Formula  Space group  Case  Method  Surface energy [J/m²]
Cu3Au-type Ir3Ta(111)  -  -  r2SCAN  2.92
ordered MoSe0.5S1.5(11-20)  P3m1  -  r²SCAN+rVV10  2.04
MoNiP8(0001)  P-31c  spin polarization neglected  r2SCAN  1.04
CuLaNb2O7(001)  I-4m2  -  r2SCAN  0.32
GeTe(001)  Pnma  -  r²SCAN+rVV10  0.34
Al2Co3Fe(102)  P4/mmm  -  r2SCAN  2.59
GaMg(310)  I4_1/a  -  PBEsol  0.75
Ge6Rh7Sc4(110)  Im-3m  -  r2SCAN  1.84